Computed values

With r2SCAN, we obtain for CuOsO4 (P2/c) a shear modulus G of 53 GPa and a Young's modulus of 141 GPa.
With r2SCAN, we obtain for Cu<sub>5</sub>LaP<sub>3</sub> (Cmcm) a shear modulus G of 52 GPa and a Young's modulus of 136 GPa.
Calculations on GdO<sub>28</sub>PaSn<sub>2</sub>V<sub>8</sub> (P-1) with r2SCAN yield a shear modulus G of 25 GPa and a Young's modulus of 49 GPa.
With r2SCAN, we obtain for Mo<sub>3</sub>N<sub>6</sub>Sc (P6<sub>3</sub>/mcm) a shear modulus G of 194 GPa and a Young's modulus of 476 GPa.
Calculations on Ca<sub>5</sub>Ge<sub>10</sub>Lu<sub>4</sub> (Cmmm) with r2SCAN yield a shear modulus G of 41 GPa and a Young's modulus of 100 GPa.
With r2SCAN, we obtain for Y2ScSi2 (Immm) a shear modulus G of 61 GPa and a Young's modulus of 147 GPa.
With r2SCAN, we obtain for ordered Ge<sub>0.5</sub>Si<sub>0.5</sub> (P-6m2) a shear modulus G of 62 GPa and a Young's modulus of 150 GPa.
With r2SCAN, we obtain for Co7Pt (Fm-3m) a shear modulus G of 100 GPa and a Young's modulus of 260 GPa.
With r2SCAN, we obtain for Mg<sub>2</sub>Pt<sub>4</sub>Si (P4/mmm) a shear modulus G of 70 GPa and a Young's modulus of 186 GPa.
With r2SCAN, we obtain for O<sub>6</sub>SrTeZr (P312) a shear modulus G of 44 GPa and a Young's modulus of 114 GPa.
Calculations on HIPt<sub>2</sub>Sb<sub>2</sub>Sr<sub>3</sub> (R3m) with r2SCAN+rVV10 yield a shear modulus G of 26 GPa and a Young's modulus of 66 GPa.
Calculations on As<sub>6</sub>CsSc<sub>12</sub>Te<sub>9</sub> (P-62m) with r2SCAN+rVV10 yield a shear modulus G of 19 GPa and a Young's modulus of 47 GPa.
As measured, Al2Ca3O6 (Pa-3) has a Young's modulus of 145 GPa. Calculations on Al<sub>2</sub>Ca<sub>3</sub>O<sub>6</sub> (I4/mmm) with r2SCAN yield a shear modulus G of 79 GPa and a Young's modulus of 202 GPa.
Calculations on InNb<sub>3</sub>O<sub>8</sub> (P-1) with r2SCAN+rVV10 yield a shear modulus G of 20 GPa and a Young's modulus of 53 GPa.
Calculations on Sc4Pd3Sn (Im-3m) with r2SCAN yield a shear modulus G of 36 GPa and a Young's modulus of 97 GPa.
Calculations on Rb2LiGdH6 (Fm-3m) with r2SCAN yield a shear modulus G of 13 GPa and a Young's modulus of 31 GPa.